{"compound": "ErScNi", "space_group": "Pm, no. 6", "system": "(001) facet, ISPIN = 1", "method": "DFT (r2SCAN)", "surface formation energy [J/m2]": 1.23}
{"compound": "CuMgZnAlS4", "space_group": "I-4, no. 82", "system": "nickel replacing copper", "method": "the study of a defect (r²SCAN, along one configuration coordinate)", "room-temperature linewidth of the acceptor emission band [eV]": 0.30, "defect Huang-Rhys factor S": 6.9}
{"compound": "GeSi35C36", "space_group": "P3m1", "method": "DFT (r2SCAN)", "net magnetization [μ_B/atom]": 0.00}
{"compound": "SrLu2O4", "space_group": "Cmcm, no. 63", "method": "DFT (r2SCAN)", "modulus of rigidity [GPa]": 74, "modulus of elasticity [GPa]": 188}
{"compound": "NaBrF4", "space_group": "I-4, no. 82", "method": "hybrid DFT (HSE06)", "theoretical direct gap E_g^dir [eV]": 5.15, "theoretical E_g^SOC [eV]": 5.08}
{"compound": "NiSeO3", "space_group": "Pnma, no. 62", "system": "(001) facet", "method": "r²SCAN+U", "adsorption energy of H2O at a cation site [eV]": -0.73, "adsorption energy of NH3 at a cation site [eV]": -0.93, "adsorption energy difference (H2O minus NH3) at a metal or metalloid cation site [eV]": 0.20}
{"compound": "Cs4Bi2O5", "space_group": "Cmcm, no. 63", "method": "hybrid DFT (HSE06)", "theoretical direct gap E_g^dir [eV]": 3.53}
{"compound": "NaTi5O4", "space_group": "R3m, no. 160", "method": "r²SCAN+rVV10", "modulus of rigidity [GPa]": 108, "modulus of elasticity [GPa]": 266}
{"compound": "KSrCa3Co8GaGe7", "space_group": "I4mm", "method": "r²SCAN+rVV10", "bulk modulus B_0 [GPa]": 41}
{"compound": "Cs2GaAlSe4", "space_group": "C2/c", "method": "DFT (r2SCAN)", "theoretical band-gap energy [eV]": 2.60}
{"compound": "Y8Al3AsO19", "space_group": "P21", "system": "(001) surface", "method": "DFT (r2SCAN)", "surface formation energy [J/m2]": 1.23}
{"compound": "TiMo2B2", "space_group": "P4/mbm, no. 127", "system": "(100) facet", "method": "DFT (r2SCAN)", "surface formation energy [J/m2]": 3.57}